First-principles data

Formula, Symmetry, System, Theory, Remark, Result, experiment
rhombohedral CSi₃(112̄0) slab, R3m, 9.9 Å film, MS2, -, density of states within about 0.2 eV of the Fermi level 0.224 states/eV per atom, -
trigonal WSSe, P3̄m1, "phosphorus-for-selenium substitution, 25% P", PBE+D3(BJ), -, lattice constant a 3.206 Å; lattice constant c 12.20 Å; mean distance from the doped site to its 3 nearest neighbours 2.431 Å; change in volume per atom -2.568 %, -
orthorhombic WB₄, Immm, "neutral tungsten monovacancy, under +1.5% of biaxial strain in the (001) plane, 40-atom cell", DFT (PBEsol), -, density of states within about 0.4 eV of the Fermi level 0.191 states/eV per atom, -
monoclinic PbSi₅GeC₅, Cm, -, DFT (r2SCAN), -, calculated band gap 0.0 eV, -
alpha-cristobalite SiO2, P43212, "(001) surface, 8.8 Å film", DFT (r2SCAN), -, ionization energy 8.4 eV, SiO2 (amorphous): ionisation energy = 9.4 eV
TiNbSi4, F222, "W substituting for Nb, 1 in 6", DFT (LDA), doubtful: it includes the strain energy of another functional's geometry, substitution energy 0.8 eV, -
trigonal GaInSc₂O₆, P3̄m1, -, DFT (PBEsol), without LO-TO splitting, top optical phonon 655 cm-1, -
NiAg3, Pm-3m, "(111) surface, 6.8 Å film", DFT (r2SCAN), -, calculated band gap 0.0 eV, -